{"formula": "interstitial H near the interface of SiO2 on Ge(001)", "case": "4.2 Å into the Ge from interface 2, bonded to 2 Ge at charge +1, bonded to 1 Ge at charge -1", "xc": "r²SCAN", "remark": "one site in one model; its depth differs with its charge; the same calculation in HSE06 missed its lab check", "transition level above valence band of Ge (+1/0) [eV]": 0.17, "transition level above valence band of Ge (0/-1) [eV]": 0.18}
{"formula": "interstitial H near the interface of GeO2 on Ge(111)", "case": "2.2 Å into the amorphous GeO2 from interface 1, bonded to 1 O at charge +1, bonded to 1 O at charge -1", "xc": "HSE", "remark": "one site in one model; one charge is only metastable; the H stays a proton, with its electrons on the stack's own atoms; this method missed its lab check", "transition level above valence band of Ge (+1/0) [eV]": 0.78, "transition level below conduction band of Ge (+1/0) [eV]": -0.11, "transition level above valence band of amorphous GeO2 (+1/0) [eV]": 4.14, "transition level below conduction band of amorphous GeO2 (+1/0) [eV]": 1.04}
{"formula": "interstitial O near the interface of HfO2 on Ge(001)", "case": "1.1 Å into the Ge from interface 1, the upper (001) face of Ge against HfO2, bonded to 2 Ge at charge +2, bonded to 1 Ge + 1 Hf at charge -2", "xc": "HSE", "remark": "one site in one model; one charge is only metastable; includes a wider rearrangement of the stack; its rebonding leaves an atom further out short of a bond; not converged with the cell's size; its depth differs with its charge; this method missed its lab check", "transition level above valence band of Ge (0/-1) [eV]": 1.71, "transition level below conduction band of Ge (0/-1) [eV]": -1.04, "transition level above valence band of amorphous HfO2 (0/-1) [eV]": 3.58, "transition level below conduction band of amorphous HfO2 (0/-1) [eV]": 1.97, "transition level above valence band of Ge (0/-2) [eV]": 1.07, "transition level below conduction band of Ge (0/-2) [eV]": -0.41}